{"compound": "NaCaClBr2", "space_group": "Cmcm, orthorhombic", "system": "(100) slab, 6.2 Å thin film", "method": "HSE06", "ionization potential [eV]": 6.44}
{"compound": "vanadium tetraphosphide (VP4)", "space_group": "C2/m, monoclinic", "system": "(001) slab, 4.9 Å thin film", "method": "r2SCAN+rVV10", "work function [eV]": 5.48}
{"compound": "AgSnSiAs3", "space_group": "P1, triclinic", "method": "PBEsol", "energy of formation [eV per atom]": 0.02}
{"compound": "ScS3", "space_group": "P21/m", "method": "rev-vdW-DF2", "calculated band gap [eV]": 0.00}
{"compound": "RbKNaSb", "space_group": "F-43m", "system": "(110) surface, 11.5 Å film", "method": "PBEsol", "surface energy [J/m²]": 0.28}
{"compound": "Mg2MnCl6", "space_group": "C2/m, monoclinic", "system": "2D form, 2-layer-thick film", "method": "r²SCAN", "net moment [μB per atom]": 0.56}
{"compound": "BaGdO2", "space_group": "R-3m, rhombohedral", "system": "(11-20) slab, 7.1 Å thin film", "method": "PBEsol", "density of states within about 0.2 eV of the Fermi level [states/eV per atom]": 0.623, "spin polarisation near the Fermi level [%]": -17.12, "largest spin moment on one atom [μB]": 6.776}
{"compound": "Y6PdCu5", "space_group": "Cmmm, orthorhombic", "system": "Mn atom occupying a Cu lattice site (site 2 of 3), on 1 of 15 sublattice sites", "method": "r²SCAN", "density of states within about 0.4 eV of the Fermi level [states/eV per atom]": 0.635, "spin polarisation near the Fermi level [%]": -3.52, "net spin moment of the cell [μB]": 3.941, "largest spin moment on one atom [μB]": 4.310}
{"compound": "Mn3P", "space_group": "Cmcm, orthorhombic", "system": "(001) slab, 5.2 Å thin film", "method": "PBEsol+DMFT", "remark": "not the ground state", "largest lasting moment of a d shell in the paramagnet [μB]": 3.838, "largest instantaneous moment of a d shell [μB]": 3.927}
{"compound": "CuCd2InS4", "space_group": "Fmm2, orthorhombic", "method": "r²SCAN", "onset of strong absorption (10 per μm) [eV]": 2.240, "reflectance at 589 nm [%]": 23.51, "refractive index at 589 nm": 2.831, "extinction coefficient at 589 nm": 0.356, "refractive index at 193 nm": 2.390, "extinction coefficient at 193 nm": 1.673}
{"compound": "Tl5Te3", "space_group": "I4/mcm, tetragonal", "method": "r²SCAN", "lattice constant a [Å]": 9.091, "lattice constant c [Å]": 12.76, "measured": "a = 8.929, c = 12.607 Å (tetragonal, 298 K)"}
{"compound": "Li2SrSe2", "space_group": "P-3m1, trigonal", "system": "(11-20) slab, 8.6 Å thin film", "method": "MACE-MPA-0 (machine-learned potential)", "surface energy [J/m²]": 0.54}